{"compound": "niggliite (SnPt)", "method": "DFT (PBEsol)", "density of states within about 0.2 eV of the Fermi level [states/eV per atom]": 0.367, "mean Fermi velocity [10⁵ m/s]": 9.879}
{"compound": "AlCu", "space_group": "R-3m", "system": "(11-20) surface, 9.6 Å film", "method": "DFT (PBEsol)", "density of states within about 0.2 eV of the Fermi level [states/eV per atom]": 0.387}
{"compound": "CrTi₂N₃ (0 1 0) surface", "space_group": "Immm", "system": "film thickness 8.3 Å", "method": "DFT (PBEsol)", "density of states within about 0.2 eV of the Fermi level [states/eV per atom]": 0.391, "spin polarisation near the Fermi level [%]": -20.43, "largest spin moment on one atom [μB]": 2.165}
{"compound": "Ta3CN2", "space_group": "Imm2", "system": "(010) surface, 9.0 Å film", "method": "DFT (PBE)", "density of states within about 0.2 eV of the Fermi level [states/eV per atom]": 0.502}